DFT results

gas-phase reaction SiMeCl3 + HF → SiFCl3 + CH4 by PBE0-D3(BJ) -> magnitude of the imaginary vibrational frequency at the first-order saddle point 927 cm^-1, F-H distance of the breaking bond at the TS 1.221 angstrom, Si-C distance of the breaking bond at the TS 2.078 angstrom, forming C-H bond length in the transition state 1.303 angstrom, forming Si-F bond length in the transition state 1.864 angstrom
the gas-phase reaction cyclo[C(CH3)CH2CH2CH2CH] → cyclo[C(CH3)CHCH2CHCH] + H2 by PBE0-D3(BJ) -> abs(ν_imag) at the TS 1339 cm^-1, shortest C-H distance in the transition state (breaking bond) 1.573 Å, longest C-H distance in the transition state (breaking bond) 1.581 Å, d_TS(H–H) of the forming bond 0.96 angstrom
gas-phase reaction SiMe(NMe2)3 + HF → SiMeF(NMe2)2 + HNMe2 by PBE0-D3(BJ) -> magnitude of the imaginary vibrational frequency at the first-order saddle point 222 cm^-1, F-H distance of the breaking bond at the TS 1.404 angstrom, Si-N distance of the breaking bond at the TS 1.898 angstrom, forming N-H bond length in the transition state 1.084 angstrom, forming Si-F bond length in the transition state 2.322 angstrom
the gas-phase reaction SiMe(OMe)3 + NH3 → SiMe(NH2)(OMe)2 + MeOH by PBE0-D3(BJ) -> magnitude of the imaginary vibrational frequency at the first-order saddle point 953 cm^-1, N-H distance of the breaking bond at the TS 1.208 angstrom, Si-O distance of the breaking bond at the TS 2.099 angstrom, forming O-H bond length in the transition state 1.261 angstrom, forming Si-N bond length in the transition state 1.855 angstrom
gas-phase reaction Zr(OMe)3(OiPr) → Zr(OH)(OMe)3 + propene by PBE0-D3(BJ) -> magnitude of the imaginary vibrational frequency at the first-order saddle point 1802 cm^-1, C-H distance of the breaking bond at the TS 1.309 angstrom, O-C distance of the breaking bond at the TS 2.023 angstrom, forming O-H bond length in the transition state 1.349 angstrom
gas-phase reaction SiH3Me → SiHMe + H2 by PBE0-D3(BJ) -> magnitude of the imaginary vibrational frequency at the first-order saddle point 1051 cm^-1, shortest Si-H distance in the transition state (breaking bond) 1.535 Å, longest Si-H distance in the transition state (breaking bond) 1.661 Å, d(H-H) of the forming bond in the transition state 1.094 angstrom
the gas-phase reaction ZrEt4 + NH3 → ZrEt3(NH2) + C2H6 by PBE0-D3(BJ) -> magnitude of the imaginary vibrational frequency at the first-order saddle point 1324 cm^-1, N-H distance of the breaking bond at the TS 1.306 angstrom, Zr-C distance of the breaking bond at the TS 2.500 angstrom, forming C-H bond length in the transition state 1.421 angstrom, forming Zr-N bond length in the transition state 2.230 angstrom
gas-phase reaction cyclo[CH2CH2CH2CH2CH2CH2] → cyclo[CH2CH2CH2CH2CHCH] + H2 by ωB97M-V -> abs(ν_imag) at the TS 1927 cm^-1, length of the breaking C-H bond in the transition state 1.576 angstrom, d_TS(H–H) of the forming bond 0.973 angstrom